DFT results

According to transition-state theory with Eckart tunneling on r²SCAN-D4//ωB97X-D3(BJ), the gas-phase silylation Mo((CH3)3CN)2Cl2 + Si2H6 → Mo((CH3)3CN)2(SiH3)Cl + SiH3Cl (remark: not checked against measurements) has a log10 k_HPL at 100 °C (k in cm³/molecule/s) of -34.0, a log10 k_HPL at 200 °C (k in cm³/molecule/s) of -30.2, a log10 k_HPL at 300 °C (k in cm³/molecule/s) of -27.7 and a log10 k_HPL at 400 °C (k in cm³/molecule/s) of -25.8.

At the PBEsol ΔSCF on r²SCAN+rVV10 geometries level, a surface Ge atom (bonded to 3 Ge, and to In of the adsorbate; 0.1 Å above the adsorbate-free surface's top heavy atom) beside the adsorbed product of the step Ge-H* + InMe3 → Ge-InMe2* + CH4 on Ge(100)-(2×1) with two H atoms per dimer, one at each end (coverage 0.78 per nm²) (remark: its lab check passed, but had no case like this; a 3p hole stands in for the 3d one; the product may have lower forms) shows a binding energy Eb of the germanium 3d5/2 level with respect to the vacuum level of the surface without adsorbates (calibrated to one measured line) of 33.52 eV and a ΔBE(Ge 3d5/2) vs. the substrate peak of -0.19 eV.

According to LAK on r²SCAN geometries, an O atom (bonded to 2 In and 2 Zn; 2.76 Å from the defect) at interstitial H (charge -1; as H on metal; nearest metals Zn at 1.7 Å, In at 2.0 Å, Zn at 2.5 Å, In at 3.1 Å and In at 3.3 Å) in amorphous ternary oxide containing indium and zinc in a mole ratio of 2 to 1 (remark: such values missed their lab check; a learned potential made the glass; usually not the lowest form at this charge; includes a lasting rearrangement of the glass) has a C_Q(¹⁷O) of -1.87 MHz.

According to HSE06 ΔSCF on r²SCAN geometries, substitutional Cd on the Ga site in zinc blende GaP (F-43m, No. 216) (charge -1, atom: Ga with 4 P at 2.32 to 2.37 Å, 3.9 Å from the defect) (remark: such values missed their lab check, which had only other elements; one k-point can split like atoms by about 0.3 eV) has a Ga 2p binding energy shift with respect to the pristine bulk of -0.34 eV.

According to HSE06 (partly with r²SCAN force constants) + T-matrix, a substitutional C impurity in c-Si (neutral) (remark: not checked against measurements) has a lowest resonant phonon-scattering frequency, sharp or broad, from the scattering phase shifts of 7.1 THz.

At the r²SCAN level, a Si dangling bond with three Si back-bonds in the near-interface region of Si(001) covered by Al2O3 (0.5 Å into the Si from interface 2, the lower (001) face of Si against Al2O3, total charge 0, reaction: Si• + HF → Si-F + H) (remark: one path at one site in one model; an end point may not be fully relaxed; not checked against measurements) shows a ΔE(∞), reactants and products each at infinite separation of 0.10 eV.

At the r²SCAN+rVV10 level, the reaction N2H4(g) → N2H3* + H* (dissociative adsorption; N2H3 goes to the Al atom and H to the N atom) at two bonded surface atoms (bare Al and bare N) on pristine AlN(11-20) (1.07 nm² cell) (remark: not checked against measurements) shows an energy of adsorption of the unreacted species (exothermic taken as negative) of -2.56 eV, a product energy relative to the isolated reactants of -2.07 eV and a reaction energy from separated reactants to product at the most stable site found of -2.52 eV.

At the rev-vdW-DF2 level, Ti(CH3)Cl3(ads) on Al3Ti(110) with Al termination (remark: this method missed its lab check on binding energies) shows a free energy of adsorption with harmonic vibrational contributions at 200 °C and 10 Pa of -0.77 eV, a free energy of adsorption with harmonic vibrational contributions at 300 °C and 10 Pa of -0.48 eV and a free energy of adsorption with harmonic vibrational contributions at 400 °C and 10 Pa of -0.19 eV.